| crystal | symmetry | method | remark | width of the stable potential window against lithium [V] |
|---|---|---|---|---|
| ordered Rb0.5Li0.5Cl | C2/c | PBE0 | the crystal is unstable | 3.86 |
| ordered Cs0.5Li0.5Cl | P3121 | PBE0 | - | 3.90 |